Computed values

* In-Ga-Zn oxide (amorphous, 2:1:1 metal atomic ratio), O atom (neighbours Ga at 1.88 Å (which has 5 O), In at 2.14 Å (6 O), In at 2.33 Å (6 O), In at 2.44 Å (4 O); 3.51 Å from the defect) at an O vacancy with one H 2.4 Å away (charge 0; as H on metal; the missing O was bonded to 1 In and 2 Ga; the metals nearest to the vacant site are In at 1.8 Å, In at 2.4 Å, Ga at 2.6 Å, Zn at 3.0 Å and Ga at 3.5 Å): HSE06 on r2SCAN geometries (remark: not checked against measurements; a learned potential made the glass; this form is never the stable one in HSE06) ¹⁷O isotropic hyperfine coupling constant -34.1 MHz, oxygen-17 principal hyperfine parameter A of smallest magnitude -27.8 MHz, ¹⁷O HFC tensor principal value of intermediate magnitude -28.0 MHz, largest-magnitude ¹⁷O A-tensor principal component -46.5 MHz
* Al8SbAs7 in F-43m, interstitial Cu, an ordered alloy: r2SCAN with HSE06 band edges (remark: a lower state may be missing) most positive stable charge state 1 e, lowest stable defect charge state 0.00 e
* gas-phase proton-transfer reaction GeCl4 + CH3SH → GeCl3SCH3 + HCl: transition-state theory with Eckart tunneling on PW6B95-D3(BJ)//ωB97X-D3(BJ) (remark: the same calculation in ωB97M-V missed its lab check on rates) common logarithm of the high-pressure limiting rate coefficient in cm³ molecule⁻¹ s⁻¹ at 100 °C -27.0, common logarithm of the high-pressure limiting rate coefficient in cm³ molecule⁻¹ s⁻¹ at 200 °C -24.2, common logarithm of the high-pressure limiting rate coefficient in cm³ molecule⁻¹ s⁻¹ at 300 °C -22.4, common logarithm of the high-pressure limiting rate coefficient in cm³ molecule⁻¹ s⁻¹ at 400 °C -21.1
* cation-deficient wurtzite Al0.75Sc0.25N with 2.08% of cation sites vacant to compensate O on 6.25% of anion sites, (0001) film at -1% biaxial strain, one quasi-random Al35Sc12N45O3 cell, uniform polarization reversal through the layered hexagonal structure: DFT-r2SCAN spontaneous polarisation along c, taken as half the switched charge 118.3 μC/cm2
* thermal ALD of CoSi2 on Co/Si-terminated CoSi2(110) from Co(CH2CHCH2)(CO)3, then SiH3CH3, doses: 10 Pa for 2 s then 100 Pa for 10 s, with 5 s purges: a mean-field microkinetic model on RPBE//rev-vdW-DF2 (worse than guessing on published processes) (remark: this model missed its lab check; the model has no sink for the precursor's carbon, so any that stays limits growth; no growth of CoSi2, with solid C favoured; that may be false, as this functional puts deposition too far uphill) net Co growth per cycle at 200 °C 0.00 atoms/nm², net Si growth per cycle at 200 °C 0.00 atoms/nm², net Co growth per cycle at 300 °C 0.00 atoms/nm², net Si growth per cycle at 300 °C 0.00 atoms/nm², net Co growth per cycle at 400 °C 0.00 atoms/nm², net Si growth per cycle at 400 °C 0.00 atoms/nm²
* zinc-blende AsGa, defect pair of a Be atom occupying a Ga lattice site and a missing As atom (Be_{Ga}–v_{As}), net spin 1 μB at charge +1 and 0 μB at charge 0, in a metastable form at charge +1 and 0: DD-r2SCAN (remark: one charge is never the lowest (negative U); one vibration describes it poorly; such values missed their lab check) effective phonon frequency ħΩ for charge state +1 in the +1/0 configuration coordinate diagram 9 meV, Huang–Rhys S of the final charge state 0 after a vertical transition at the geometry of charge state +1 57, effective phonon frequency ħΩ for charge state 0 in the +1/0 configuration coordinate diagram 13 meV, emission FWHM at 0 K for electron capture in charge state +1 0.14 eV
* MgSe2Zn in P-4m2, Ir atom occupying a Zn lattice site (Ir_{Zn}), an ordered alloy, in the growth that favours it most, with chemical potentials relative to the elements of 0 eV for Ir and -1.04 eV for Zn: r2SCAN+rVV10 with HSE06 band edges (remark: not checked against measurements) defect formation energy at the valence band maximum (q = +2) 1.34 eV, defect formation energy at the valence band maximum (q = +1) 1.73 eV, defect formation energy at the valence band maximum (q = 0) 2.79 eV, defect formation energy at the valence band maximum (q = -1) 5.18 eV, defect formation energy at the valence band maximum (q = -2) 8.13 eV, formation energy ΔE_f with the Fermi level at the center of the bandgap 2.79 eV
* cleavage of CH2CN* into CHCN* and H* on Al/Cu-terminated η2-CuAl(001) (setting with b shortest and a longest): harmonic transition-state theory on optB88-vdW//rev-vdW-DF2 (remark: the same calculation in rev-vdW-DF2 missed its lab check on barriers) log₁₀ of the forward rate constant k_f (s⁻¹) at 200 °C 2.4, log₁₀ of the forward rate constant k_f (s⁻¹) at 300 °C 4.3, log₁₀ of the forward rate constant k_f (s⁻¹) at 400 °C 5.6, log₁₀(k_−1/s⁻¹), reverse step, per site with θ = 1 for each reacting adsorbate, T = 300 °C 5.2